Computed values

We ran MS-PBEl on tetragonal Cd2Nb2Ta in No. 139 (remark: doubtful: it includes the strain energy of another functional's geometry) and found that its energy of mixing from Ta3Cd2 and Nb3Cd2 in the I4/mmm structure is -6.015 meV/atom.